compound	space group	case	method	remark	density of states within about 0.4 eV of the Fermi level [states/eV per atom]
Sc<sub>2</sub>As	P-62m	neutral C interstitial (C<sub>i</sub>), periodic cell with 27 atoms	GAM	-	0.944
Ca2Cu2AsSb	P-6m2	-	r2SCAN	doubtful: the average over energy may be far from the value at the Fermi level itself, and can even change the other way	0.217
Hf<sub>2</sub>MgC	P6<sub>3</sub>/mmc	-	r2SCAN+rVV10	-	0.580
YbNi2Si2	I4/mmm	Co substituting for Ni, 1 in 10	HSE06	doubtful	0.520
Mg<sub>3</sub>Si<sub>2</sub>	P4<sub>3</sub>2<sub>1</sub>2	-	HSE12s	-	0.244
Ga<sub>4</sub>InIrY	P4/mmm	-	HSE12s	-	0.245
Sn<sub>4</sub>S<sub>3</sub>Se<sub>4</sub>Te	R3m	neutral Te-on-Sn antisite defect (TeSn) (next to 3 S and 3 Se), periodic cell with 24 atoms	PBEsol	-	0.266
MgSc4In3	Pmma	Zr substituting for Sc (site 2 of 2), 1 in 16	r2SCAN+SOC	-	0.737
TaTiSi	P4/mbm	-	LDA	-	0.634
InZr<sub>2</sub>N	P2<sub>1</sub>/m	O incorporated on the N sublattice (ON), sublattice concentration 1/8	HSE06	-	0.426
ZnAgSrSi<sub>2</sub>	I-4m2	In incorporated on the Zn sublattice (InZn), sublattice concentration 1/5	r2SCAN	-	0.206
CuAuCa<sub>2</sub>	P4/mmm	Zn incorporated on the Cu sublattice (ZnCu), sublattice concentration 1/8	HSE06	-	0.575